Computed values

At the hybrid DFT (HSE06) level, an O vacancy with added 2 H near the interface of Al2O3 on Si(001) (0.2 Å into the amorphous Al2O3 from interface 1, the upper (001) face of Si against Al2O3) (remark: one site in one model; not checked against measurements) shows a binding energy (positive if bound) relative to 2 separate atoms of interstitial H 6.4 Å into the amorphous Al2O3 (Fermi level at mid-gap of Si) of 0.66 eV and a binding energy (positive if bound) relative to 2 separate atoms of interstitial H 6.4 Å into the amorphous Al2O3 (Fermi level at the CBM of Si) of 1.17 eV.